PBEsol on HSE06 geometries gives interstitial O (charge -2; 3.2 Å into the amorphous Si3N4 from the interface; nearest its centre are O at 0.0 Å, Si at 1.6 Å and Si at 1.7 Å) in a stack of SiO2/Si3N4 (remark: atoms' shifts narrowly missed their lab check; one small model of the interface; not converged with the cell's size) an initial-state Si 2p binding-energy shift caused by the defect (one atom 1.6 Å from the defect's centre) of -1.15 eV, an initial-state Si 2p binding-energy shift caused by the defect (one atom 1.7 Å from the defect's centre) of -1.36 eV, an initial-state N 1s binding-energy shift caused by the defect (one atom 2.4 Å from the defect's centre) of -1.39 eV, an initial-state N 1s binding-energy shift caused by the defect (one atom 2.6 Å from the defect's centre, the lower in value of 2 sorts there) of -1.21 eV, an initial-state N 1s binding-energy shift caused by the defect (one atom 2.6 Å from the defect's centre, the higher in value of 2 sorts there) of -1.10 eV and an initial-state N 1s binding-energy shift caused by the defect (one atom 2.7 Å from the defect's centre, the lower in value of 2 sorts there) of -2.94 eV.
PBEsol on HSE06 geometries predicts that a Si vacancy (charge +1; spin moment 1 μB; 1.4 Å into the 4H-SiC from the interface at the C face (000-1) of 4H-SiC; nearest its centre are C at 0.5 Å, C at 1.6 Å and C at 1.7 Å) in a stack of SiO2/4H-SiC structure with polar interfaces (remark: atoms' shifts narrowly missed their lab check; one small model of the interface; atoms move off their sites) has an initial-state Si 2p binding-energy shift caused by the defect (one atom 2.9 Å from the defect's centre, the higher in value of 2 sorts there) of 0.59 eV, an initial-state Si 2p binding-energy shift caused by the defect (one atom 3.0 Å from the defect's centre, the 3rd highest in value of 3 sorts there) of 0.32 eV, an initial-state Si 2p binding-energy shift caused by the defect (mean over 2 atoms 3.0 Å from the defect's centre, the 2nd highest in value of 3 sorts there) of 0.47 eV, an initial-state Si 2p binding-energy shift caused by the defect (one atom 3.0 Å from the defect's centre, the highest in value of 3 sorts there) of 0.55 eV, an initial-state O 1s binding-energy shift caused by the defect (one atom 3.0 Å from the defect's centre) of 0.64 eV and an initial-state Si 2p binding-energy shift caused by the defect (one atom 3.1 Å from the defect's centre, the lower in value of 2 sorts there) of 0.29 eV.
PBEsol on HSE06 geometries predicts that interstitial H (charge +1; 1.3 Å into the Si from the interface; nearest its centre are H at 0.0 Å, Si at 1.6 Å and Si at 1.6 Å) in a stack of Si(110)–SiO2 interface (remark: atoms' shifts narrowly missed their lab check; one small model of the interface) has an initial-state Si 2p binding-energy shift caused by the defect (mean over 2 atoms 1.6 Å from the defect's centre) of 1.15 eV, an initial-state O 1s binding-energy shift caused by the defect (one atom 2.5 Å from the defect's centre, the lower in value of 2 sorts there) of 0.78 eV, an initial-state O 1s binding-energy shift caused by the defect (one atom 2.5 Å from the defect's centre, the higher in value of 2 sorts there) of 0.87 eV, an initial-state Si 2p binding-energy shift caused by the defect (one atom 2.7 Å from the defect's centre) of 0.46 eV, an initial-state Si 2p binding-energy shift caused by the defect (one atom 2.8 Å from the defect's centre) of 0.49 eV and an initial-state Si 2p binding-energy shift caused by the defect (one atom 3.2 Å from the defect's centre) of 0.44 eV.
PBEsol on HSE06 geometries predicts that a Si dangling bond (backed by two Si and one O) with added F (charge 0; 0.1 Å into the amorphous SiO2 from the Si/SiO2 interface at the channel's upper face; nearest its centre are Si at 0.8 Å, F at 0.8 Å and O at 2.0 Å) in a stack of HfO2/SiO2 (La-doped) on Si(001) (remark: atoms' shifts narrowly missed their lab check; one small model of the interface) has an initial-state Si 2p binding-energy shift caused by the defect (one atom 0.8 Å from the defect's centre) of 0.64 eV, an initial-state O 1s binding-energy shift caused by the defect (one atom 2.0 Å from the defect's centre) of 0.14 eV, an initial-state Si 2p binding-energy shift caused by the defect (mean over 2 atoms 2.7 Å from the defect's centre) of -0.01 eV, an initial-state O 1s binding-energy shift caused by the defect (one atom 3.3 Å from the defect's centre) of -0.06 eV, an initial-state O 1s binding-energy shift caused by the defect (one atom 3.6 Å from the defect's centre) of -0.07 eV and an initial-state Si 2p binding-energy shift caused by the defect (one atom 3.7 Å from the defect's centre) of 0.08 eV.